Simulation summary

Compound	Symmetry	Case	Method	Remark	Highest Γ-point phonon frequency [cm^-1]
MnIn	P6/mmm	uniaxial strain ε = -2% along [11-20]	GGA-PBEsol	without LO-TO splitting	264
YInOSe$_2$	P4/nmm	-	MACE-MPA-0 (machine-learned potential)	without LO-TO splitting	452
V2AlZn5	C222	-	HSE06	without LO-TO splitting	277
ZnGaNO	Pmc2$_1$	-	GGA-PBEsol	without LO-TO splitting	672